First-principles data

| Crystal | Symmetry | System | Method | Remark | Result | experiment |
|---|---|---|---|---|---|---|
| As2SeTe2 | C2/m | - | PBE+D3(BJ) | - | density 6.287 g cm⁻³; ⟨d_NN⟩ 2.622 Å; cell parameter a 14.37 Å; b-axis lattice constant 3.941 Å; lattice constant c 9.074 Å; conventional unit cell angle β 95.70 degrees | - |
| VPt2Si3 | Pmc2_1 | - | DFT (r2SCAN) | - | density 10.17 g cm⁻³; ⟨d_NN⟩ 2.430 Å; cell parameter a 3.474 Å; b-axis lattice constant 9.094 Å; lattice constant c 5.428 Å; average distance from the V site to its 10 nearest neighbors 2.603 Å | - |
| RuPdNi2Si8 | P4/mmm | - | DFT (PBE) | - | density 5.246 g cm⁻³; ⟨d_NN⟩ 2.388 Å; cell parameter a 5.563 Å; lattice constant c 5.622 Å; average distance from the Pd site to its 8 nearest neighbors 2.486 Å | - |
| WTaS3Se | Cm | - | PBE+D3(BJ) | - | density 8.091 g cm⁻³; ⟨d_NN⟩ 2.443 Å; cell parameter a 24.04 Å; b-axis lattice constant 3.265 Å; lattice constant c 5.665 Å; conventional unit cell angle β 94.59 degrees | - |
| zinc-blende GaAs | F-43m | +1.6% axial strain in the [110] direction | DFT (PBE) | - | density 5.016 g cm⁻³; ⟨d_NN⟩ 2.489 Å; shortest As–neighbor distance in the first coordination shell 2.489 Å; maximum distance from As to its first-shell neighbors 2.503 Å; average strain perpendicular to the loading direction -0.338 % | unstrained GaAs (cubic, F-43m): density 5.32 g/cm³ (298 K) |
| MnCl3 | P3212 | - | rVV10 | not the ground state; doubtful: the cells may differ in a second way, such as a distortion that only some of them made, so their differences needn't come from the stated change | density 2.892 g cm⁻³; lattice constant c 17.30 Å | - |
| NbTa3Si4 | Pmmm | - | DFT (r2SCAN) | - | density 9.896 g cm⁻³; ⟨d_NN⟩ 2.586 Å; cell parameter a 3.556 Å; b-axis lattice constant 3.724 Å; lattice constant c 9.479 Å; average distance from the Ta site to its 12 nearest neighbors 2.870 Å | - |
| perovskite RbMnF3 | Pm-3m | -3% (001) biaxial strain | DFT (PBEsol) | - | density 4.508 g cm⁻³; ⟨d_NN⟩ 2.242 Å; shortest Mn–neighbor distance in the first coordination shell 2.049 Å; maximum distance from Mn to its first-shell neighbors 2.166 Å; ε_zz (z normal to the (001) plane) 2.528 % | unstrained RbMnF3 (Pm-3m): density 4.3 g/cm³ (298 K, X-ray density) |